Au2Ba8S [C2/m, monoclinic] by r2SCAN => net spin moment (with spin-orbit coupling) 1.92 μB per formula unit
Ta3Ni20B6 [Fm-3m] by r2SCAN => absorption of a small sphere in water (400 to 700 nm) 12 μm²/μm³, absorption of a small sphere in water (700 to 1350 nm) 3.8 μm²/μm³
RuNb5 [Cmmm, orthorhombic] by r2SCAN => energy of formation -0.17 eV per atom
Li4SnIrO6 [C2] by r2SCAN => hole mass (at 7° from a) 1.9 m_e, hole mass (at 7° from the normal to the ab plane) 7.0 m_e, hole mass (along b) 7.0 m_e
HfLi2Cl6 [P-31c, trigonal] by r2SCAN+rVV10 => mean Bader basin volume (Li) 3.6 Å³, mean Bader basin volume (Hf) 11.3 Å³, mean Bader basin volume (Cl) 30.1 Å³
Bi4Cu3La3 [I-43d, cubic] by r2SCAN+rVV10 => quadrupole coupling size (Cu) 3.79 MHz, highest NQR line (Cu) 1.89 MHz, field gradient Vzz (Bi) -40.0 ×10²¹ V/m², field gradient's asymmetry (Bi) 0.00, quadrupole coupling size (Bi) 408 MHz, highest NQR line (Bi) 68.0 MHz
Y4Pd2InGe4 [C2/m] by r2SCAN => electrons per atom (filled shells, In 5p) 2.1, band centre from the Fermi level (filled shells, In 5p) -3.01 eV, electrons per atom (filled shells, Ge 4s) 1.3, band centre from the Fermi level (filled shells, Ge 4s) -8.88 eV, electrons per atom (filled shells, Ge 4p) 3.0, band centre from the Fermi level (filled shells, Ge 4p) -2.82 eV
C7H8AgN3O4 [P-1, triclinic] by HSE06 => calculated least direct gap 4.10 eV, calculated band gap with spin-orbit coupling 4.01 eV
GaTi2C [R-3m, rhombohedral] by r2SCAN => elastic constant (C11) 323 GPa, elastic constant (C12) 71.1 GPa, elastic constant (C13) 66.3 GPa, elastic constant (C33) 279 GPa, elastic constant (C44) 91.4 GPa, elastic constant (C14) 30.4 GPa
RhPdCo2O6 [R3, rhombohedral] by r2SCAN+U => electron mass (in the ab plane) 2.5 m_e, electron mass (along c) 6.9 m_e
La2Pd2GeBi [P-6m2, hexagonal] by r2SCAN => states at the Fermi level per eV per atom of its element (La 5d) 0.51, states at the Fermi level per eV per atom of its element (La 4f) 0.075, states at the Fermi level per eV per atom of its element (Pd 4d) 0.33, states at the Fermi level per eV per atom of its element (Ge 4s) 0.008, states at the Fermi level per eV per atom of its element (Ge 4p) 1.06, states at the Fermi level per eV per atom of its element (Bi 6s) 0.011
C10H11MnO3 [P21/m, monoclinic] by r2SCAN+rVV10 shifted to the HSE06 gap => onset of direct absorption at 1 per μm 5.03 eV, calculated onset above band gap 0.03 eV, onset of direct absorption at 10 per μm 5.08 eV, direct absorption at 589 nm 0.00 per μm, efficiency of an ideal solar cell 0.5 μm thick by direct absorption 0.0 %